diamond cubic elemental silicon in Fd3̄m, cubic, bismuth–gold defect pair (Bi_Si–Au_Si), charge -1, spin 1/2, about C1 symmetry, nucleus: Si with 3 Si at 2.32 Å and 1 Au at 2.35 Å, 4.13 Å from the atom with the most spin / r2SCAN on HSE06 geometries / atomic spin population (Voronoi partitioning): 0.009 electrons
Al(iPr-amd)(C₂H₅) adsorbed at the Al-terminated Ni₂Al₃(101̄1) surface, iPr-amd: N,N'-diisopropylacetamidinate / rev-vdW-DF2 (remark: this method missed its lab check) / formation energy relative to Al(s), CH₄(g), NH₃(g) and H₂(g): 4.98 eV
the reaction CH3C(CH2)OH* → CH3C(CH)OH* + H* on Al/Cu-terminated η2-CuAl(001) (axes b < c < a) / RPBE//rev-vdW-DF2 / barrier height from the adsorbed reactant to the transition state: 1.40 eV / energy of the activated complex relative to the reactant in the gas phase: 0.64 eV
oxygen vacancy with incorporated hydrogen near the interface between amorphous ZrO₂ and the amorphous Al₂O₃ beneath it, distance from interface 1 into the amorphous ZrO₂: 5.4 Å / HSE06 (remark: one site in one model; a metastable level; the passivant doesn't stay bonded at the defect; this method missed its lab check) / trap energy E_T − E_V for the +2/+1 transition, with respect to the a-ZrO₂ valence band: 2.21 eV
beta-trisilicon tetranitride, osmium substituting for silicon (Os_Si), charge +1, spin 1/2, about Cs symmetry, nucleus: N with 2 Si at 1.75 Å and 1 Os at 1.96 Å, 1.96 Å from the atom with the most spin / DD-PBE0 on HSE06 geometries / isotropic part of the nitrogen-14 hyperfine tensor: -4.53 MHz / nitrogen-14 anisotropic hyperfine parameter (A∥ − a)/2: 1.35 MHz / ¹⁴N quadrupole coupling constant e²qQ/h: -2.95 MHz / atomic spin population (Voronoi partitioning): 0.026 electrons
α-aluminum(III) oxide in R3̄c, rhombohedral, carbon–carbon defect pair (C_O–C_O), lowest-energy structure taken separately for each charge / r2SCAN (remark: the supercell may bias an open shell's anisotropy; not checked against measurements) / minimum principal component of the elastic dipole tensor, charge state +1, Fermi level at the valence band maximum (positive for expansion): 5.7 eV / intermediate principal value of the elastic dipole tensor (positive = expansive) for charge state +1, Fermi level at the VBM: 13.7 eV / elastic dipole tensor, max. principal value (q = +1, E_F at VBM, > 0 for expansion): 28.7 eV
elementary step WOCl₄* → WOCl₃* + Cl* on the Si termination of tetragonal WSi₂(112) at 18.5 nm⁻² W precoverage, cell cross-section 1.24 nm^2 / optB88-vdW//rev-vdW-DF2 (remark: the same calculation in rev-vdW-DF2 missed its lab check on clean surfaces' barriers; an adsorbed state may be short-lived; it may split as it lands; the layer is metastable; further bonds break past the saddle) / barrier height from the adsorbed reactant to the transition state: 0.01 eV
Si–O bond cleavage in water of the SiON model cluster Si(NH₂)₃–OSiH₃ by F⁻ accompanied by NH₄⁺, microsolvated by 3 additional H2O, c(preassociated etchant) = 1 mol/L, associative path / ωB97M-V/SMD//B3LYP-D4 (remark: this method missed its lab check) / electronic energy of INT3 (adduct) relative to the separated reactants: -109.2 kJ mol⁻¹ / electronic energy of TS4 (Si–O bond cleavage) relative to the separated reactants: -38.0 kJ mol⁻¹ / electronic energy change from the isolated reactants to the product complex: -76.8 kJ mol⁻¹
interstitial oxygen in amorphous indium gallium zinc oxide (In:Ga:Zn = 2:1:1), site where it relaxes to a peroxide ion in the 0 charge state, with one O coordinated to In at 2.12 and 2.22 Å and the other to Zn at 2.01 Å and In at 2.16 Å / HSE06 (relaxed in HSE06) (remark: a learned potential made the glass; not checked against measurements, and a related check on crystals missed; one site in one model) / (0/-1) CTL below the CBM: -0.05 eV / (-1/-2) CTL below the CBM: 0.79 eV / (-1/-2) CTL above the VBM: 1.54 eV
zinc-blende indium monophosphide in F4̄3m, cubic, oxygen–nitrogen defect pair (O_P–N_P), charge 0, spin 1/2, about Cs symmetry, nucleus: In with 4 P at 2.56 Å, 4.25 Å from the atom with the most spin, mean of 2 alike / PBEsol on HSE06 geometries / atomic spin population (Voronoi partitioning): 0.014 electrons
monoclinic zirconium(IV) oxide, yttrium–niobium defect pair (Y_Zr–Nb_Zr), charge -1, spin 1/2, about C1 symmetry, nucleus: O with 1 Zr at 2.01 Å, 1 Nb at 2.03 Å and 1 Y at 2.29 Å, 2.03 Å from the atom with the most spin / HSE06 / ¹⁷O isotropic hyperfine coupling constant: 3.63 MHz / anisotropic part b of the ¹⁷O hyperfine interaction (A∥ = a_iso + 2b): -4.14 MHz / ¹⁷O NQCC: -1.82 MHz / asymmetry parameter of the electric-field-gradient (EFG) tensor: 0.81 / atomic spin population (Voronoi partitioning): 0.035 electrons / net p-electron spin within the atom's projector augmented-wave sphere: 0.006 electrons
clean Co(0001), Si atom (bonded to 3 H and N, and to 2 Co of the surface) of intact adsorbed trisilylamine, areal coverage of 1.19 per square nanometer / PBEsol ΔSCF on r2SCAN+rVV10 geometries (remark: its lab check passed, but had no case like this; at best metastable, as a reacted form is lower) / Si 2p3/2 core-level binding energy (CLBE, Fermi-level reference, aligned to one measured peak): 100.42 eV